First-principles data

monoclinic La6NSe3S2 in C2/m by DFT-PBEsol -> θD^el 299.5 K
triclinic Al3InB2P6 in P1 by DFT-r2SCAN -> lattice parameter a 3.657 Å, cell parameter along the b axis 6.181 Å, cell parameter along the c axis 9.781 Å